* ordered Sr0.5Ca0.5Cd2Sb2 (C2/m), (0 1 0)-oriented surface, t_film = 4.7 Å: GGA-PBEsol average nearest-neighbor distance 2.891 Å, slab thickness between the outermost nuclei 3.092 Å, closest atom–atom distance 2.810 Å